First-principles data

r2SCAN on HSE06 geometries predicts that the N(C)-Be(C) associate in C (carbon) (space group Fd-3m, cubic) (charge 0, spin 1/2, about Cs symmetry, nucleus: C with 4 C at 1.53 to 1.55 Å, 2.41 Å from the atom with the most spin) (remark: in a test radical the isotropic part was over 25% off the all-electron value) has a ¹³C isotropic hyperfine parameter a_iso of 18.9 MHz and an axial component b of the carbon-13 hyperfine tensor (A∥ = a + 2b) of 4.78 MHz. HSE06 hybrid DFT predicts that Mg on Si's site next to Sc on Si's site in 4H-SiC (space group P63mc) (4H polytype, charge -1, spin 1, on the hexagonal site of Si and the quasi-cubic site of Si, about C1 symmetry, nucleus: C with 3 Si at 1.85 to 1.86 Å and 1 Mg at 2.14 Å, 3.3 Å from the atom with the most spin) (remark: the ground state is unsure) has a ¹³C isotropic hyperfine parameter a_iso of 22.9 MHz, an axial component b of the carbon-13 hyperfine tensor (A∥ = a + 2b) of 24.9 MHz, a Voronoi spin population of the atom of 0.520 electrons, an atomic s spin population ρs (PAW sphere) of 0.016 electrons and a p-orbital spin population in the atom's PAW sphere of 0.282 electrons. r2SCAN on HSE06 geometries gives C on O's site next to La on Hf's site in monoclinic HfO2 (space group P21/c) (charge +2, spin 1/2, on the O site with 3 Hf at a mean 2.08 Å, about C1 symmetry, nucleus: C with 2 O at 1.40 to 1.42 Å and 2 Hf at 2.37 to 2.47 Å, part of the defect and with the most spin) (remark: in a test radical the isotropic part was over 25% off the all-electron value) a ¹³C isotropic hyperfine parameter a_iso of 165 MHz and an axial component b of the carbon-13 hyperfine tensor (A∥ = a + 2b) of 70.4 MHz.